Mo2C (R-3m)
functional: r²SCAN
reflectance at a wavelength of 450 nm: 50 %
reflectance at a wavelength of 550 nm: 45 %
reflectance at a wavelength of 633 nm: 52 %
reflectance at a wavelength of 650 nm: 55 %

Sr2Cu5Zn4 (Fmmm, No. 69)
functional: r²SCAN
ε′(633 nm): -14
Im(ε) at 633 nm: 11

AgBi (P21/m)
functional: r2SCAN+rVV10
V/N: 24.0 Å³/atom

HoCu4Cd (F-43m)
functional: r²SCAN
Ho-5d N(EF) per eV per Ho atom: 0.69
Cu-3d N(EF) per eV per Cu atom: 0.11
Cd-4d N(EF) per eV per Cd atom: 0.007